compound & case & functional & remark & result \\
\hline
H-covered Ge(001)-2×1 & reaction H* + H* → H2(g) (recombinative desorption) at neighbouring atoms of two dimers in one row (Ge-H and Si-H), 2.56 nm² cell & transition-state theory on rev-vdW-DF2//r2SCAN+rVV10 & r2SCAN+rVV10 missed its lab check on barriers & log10 of the rate coefficient for crossing the barrier, in s⁻¹, at 300 °C -0.7; log10 of the rate coefficient for crossing the barrier, in s⁻¹, at 400 °C 1.4; log10 of the rate coefficient for crossing the barrier, in s⁻¹, at 500 °C 2.9 \\
clean wurtzite ZnO(10-10) surface & reaction SiH3* → SiH2* + H* (further dissociation; following SiH3(NiPr2) → SiH3* + NiPr2*; the grafted Si is bonded to one O of the surface), A = 1.34 nm² per surface cell & transition-state theory on RPBE//r2SCAN+rVV10 & not checked against measurements & log10 of the rate coefficient for crossing the barrier, in s⁻¹, at 100 °C 4.5; log10 of the rate coefficient for crossing the barrier, in s⁻¹, at 200 °C 6.1; log10 of the rate coefficient for crossing the barrier, in s⁻¹, at 300 °C 7.1; log10 of the rate coefficient for crossing the barrier, in s⁻¹, at 400 °C 7.8 \\
β-Si$_{3}$N$_{4}$(0001) functionalized with 6.0 NH$_{2}$ and 6.0 NH per square nanometer & reaction N-H* + ScCp3 → N-Sc(C5H5)2* + CpH (first ligand exchange), in-plane supercell area of 1.50 nm² & transition-state theory on HSE06-D3(BJ)//r2SCAN+rVV10 with a ωB97M-V cluster correction & r2SCAN+rVV10 missed its lab check on barriers & log10 of the rate constant (s⁻¹) for reaction from the adsorbed state at 100 °C -9.2; log10 of the rate constant (s⁻¹) for reaction from the adsorbed state at 200 °C -4.5; log10 of the rate constant (s⁻¹) for reaction from the adsorbed state at 300 °C -1.5; log10 of the rate constant (s⁻¹) for reaction from the adsorbed state at 400 °C 0.6 \\
otherwise H-passivated AlN(0001) slab with the 2×2 N-adatom structure & reaction SiH3* + H* → SiH4(g) (recombinative desorption) at an adatom and the nearest rest atom (N-SiH3 and Al-H), A = 1.00 nm² per surface cell & transition-state theory on RPBE//r2SCAN+rVV10 & r2SCAN+rVV10 missed its lab check on barriers; the products lie above the transition state & log10 of the rate coefficient for crossing the barrier, in s⁻¹, at 1100 °C 2.4; log10 of the rate coefficient for crossing the barrier, in s⁻¹, at 1350 °C 3.9; log10 of the rate coefficient for crossing the barrier, in s⁻¹, at 1600 °C 5.1 \\
amorphous InGaZnO4 with 6.9 OH per nm² & reaction O-H* + O-TaCl4* → (O)2TaCl3* + HCl (later ligand exchange; following O-H* + TaCl5 → O-TaCl4* + HCl; the grafted Ta is bonded to one O and one OH of the surface), 1.16 nm² cell & transition-state theory on RPBE//r2SCAN+rVV10 & r2SCAN+rVV10 missed its lab check on barriers; a lower path may exist; one patch of a glass that a learned potential made & log_10 of the elementary rate constant k in s⁻¹ for passage over the barrier at T = 100 °C 5.7; log_10 of the elementary rate constant k in s⁻¹ for passage over the barrier at T = 200 °C 7.3; log_10 of the elementary rate constant k in s⁻¹ for passage over the barrier at T = 300 °C 8.3; log_10 of the elementary rate constant k in s⁻¹ for passage over the barrier at T = 400 °C 9.1 \\
α-cristobalite SiO2(101) with 4.9 single silanols per nm² & reaction O-AlMe(OiPr)* + N2H4 → O-Al(OiPr)(NHNH2)* + CH4 (co-reactant's ligand exchange; following O-H* + AlMe2(OiPr) → O-AlMe(OiPr)* + CH4; the grafted Al is bonded to one O and one OH of the surface), 1.63 nm² cell & transition-state theory on HSE06-D3(BJ)//r2SCAN+rVV10 with a CCSD(T) cluster correction & r2SCAN+rVV10 missed its lab check on barriers & log10 of the rate constant (s⁻¹) for reaction from the adsorbed state at 300 °C -1.2; log10 of the rate constant (s⁻¹) for reaction from the adsorbed state at 400 °C 0.9 \\
clean Ge(111)-(2×2) adatom reconstruction & reaction BCl3(g) → BCl2* + Cl* (dissociative adsorption; BCl2 goes to the Ge rest atom and Cl to the Ge adatom) at an adatom and the nearest rest atom (bare Ge and bare Ge), A = 1.66 nm² per surface cell & transition-state theory on r2SCAN+rVV10 & this method missed its lab check on barriers & log10 of the rate constant in s⁻¹ from the adsorbed state at 300 °C 9.2; log10 of the rate constant in s⁻¹ from the adsorbed state at 400 °C 9.8; log10 of the rate constant in s⁻¹ from the adsorbed state at 500 °C 10.2 \\
otherwise clean GaN(10-10) with one Mg atom in the nearest like top site that isn't bonded to the site & reaction H* + H* → H2(g) (recombinative desorption) at two bonded surface atoms (Ga-H and N-H), A = 1.32 nm² per surface cell & transition-state theory on RPBE//r2SCAN+rVV10 & r2SCAN+rVV10 missed its lab check on barriers & log10 of the rate coefficient for crossing the barrier, in s⁻¹, at 700 °C 2.3; log10 of the rate coefficient for crossing the barrier, in s⁻¹, at 900 °C 4.2; log10 of the rate coefficient for crossing the barrier, in s⁻¹, at 1100 °C 5.6 \\
(111)B-oriented GaAs with a clean 2×2 surface & reaction Ga(C2H5)3(g) → Ga(C2H5)2* + C2H5* (dissociative adsorption) at two atoms of one trimer (bare As and bare As), A = 1.66 nm² per surface cell & transition-state theory on rev-vdW-DF2//r2SCAN+rVV10 & r2SCAN+rVV10 missed its lab check on barriers & log10 of the rate constant in s⁻¹ from the adsorbed state at 400 °C 3.4; log10 of the rate constant in s⁻¹ from the adsorbed state at 550 °C 5.1; log10 of the rate constant in s⁻¹ from the adsorbed state at 700 °C 6.2 \\
otherwise clean InN(10-10) & reaction H* + H* → H2(g) (recombinative desorption) at two top atoms that face each other across a trough (In-H and N-H), 1.61 nm² cell & transition-state theory on rev-vdW-DF2//r2SCAN+rVV10 & r2SCAN+rVV10 missed its lab check on barriers & log10 of the rate coefficient for crossing the barrier, in s⁻¹, at 400 °C 2.9; log10 of the rate coefficient for crossing the barrier, in s⁻¹, at 550 °C 4.7; log10 of the rate coefficient for crossing the barrier, in s⁻¹, at 700 °C 6.0 \\
uncovered Ni(111) surface & reaction H2O → OH* + H* (dissociative adsorption), A = 0.83 nm² per surface cell & transition-state theory on r2SCAN+rVV10 & this method missed its lab check on barriers & log10 of the rate constant in s⁻¹ from the adsorbed state at 300 °C 5.5; log10 of the rate constant in s⁻¹ from the adsorbed state at 400 °C 6.5 \\
bare Ta(110) & reaction Ti(NMe2)4 → Ti(NMe2)3* + NMe2* (dissociative adsorption), 1.23 nm² cell & transition-state theory on r2SCAN+rVV10 & this method missed its lab check on barriers & log10 of the rate constant in s⁻¹ from the adsorbed state at 100 °C 7.1; log10 of the rate constant in s⁻¹ from the adsorbed state at 200 °C 8.2; log10 of the rate constant in s⁻¹ from the adsorbed state at 300 °C 9.0; log10 of the rate constant in s⁻¹ from the adsorbed state at 400 °C 9.5 \\
otherwise uncovered AlAs(110) & reaction CH3* + H* → CH4(g) (recombinative desorption) at two bonded surface atoms (Al-CH3 and As-H), in-plane supercell area of 1.36 nm² & transition-state theory on rev-vdW-DF2//r2SCAN+rVV10 & r2SCAN+rVV10 missed its lab check on barriers; a higher saddle may lie on the way & log_10 of the elementary rate constant k in s⁻¹ for passage over the barrier at T = 400 °C 3.4; log_10 of the elementary rate constant k in s⁻¹ for passage over the barrier at T = 550 °C 5.1; log_10 of the elementary rate constant k in s⁻¹ for passage over the barrier at T = 700 °C 6.3 \\
GaN(10-10), with one NH2 on each top Ga and one H on each top N & reaction N-H* + AlMe3 → N-AlMe2* + CH4 (first ligand exchange), 0.99 nm² cell & transition-state theory on RPBE//r2SCAN+rVV10 & r2SCAN+rVV10 missed its lab check on barriers & log10 of the rate constant (s⁻¹) for reaction from the adsorbed state at 100 °C -0.2; log10 of the rate constant (s⁻¹) for reaction from the adsorbed state at 200 °C 2.5; log10 of the rate constant (s⁻¹) for reaction from the adsorbed state at 300 °C 4.3; log10 of the rate constant (s⁻¹) for reaction from the adsorbed state at 400 °C 5.5 \\
hydroxylated α-Al$_{2}$O$_{3}$(0001), with 15.3 bridging OH per nm² & reaction O-H* + Nb(OEt)5 → O-Nb(OEt)4* + EtOH (first ligand exchange), in-plane supercell area of 1.37 nm² & transition-state theory on rev-vdW-DF2//r2SCAN+rVV10 & r2SCAN+rVV10 missed its lab check on barriers; the products lie above the transition state & log10 of the rate constant (s⁻¹) for reaction from the adsorbed state at 100 °C 8.4; log10 of the rate constant (s⁻¹) for reaction from the adsorbed state at 200 °C 9.3; log10 of the rate constant (s⁻¹) for reaction from the adsorbed state at 300 °C 9.9; log10 of the rate constant (s⁻¹) for reaction from the adsorbed state at 400 °C 10.3 \\
(111)B-oriented InAs with a clean 2×2 surface & reaction Ga(C2H5)3(g) → Ga(C2H5)2* + C2H5* (dissociative adsorption) at two atoms of one trimer (bare As and bare As), A = 1.92 nm² per surface cell & transition-state theory on rev-vdW-DF2//r2SCAN+rVV10 & r2SCAN+rVV10 missed its lab check on barriers & log10 of the rate constant in s⁻¹ from the adsorbed state at 400 °C 2.6; log10 of the rate constant in s⁻¹ from the adsorbed state at 550 °C 4.3; log10 of the rate constant in s⁻¹ from the adsorbed state at 700 °C 5.6 \\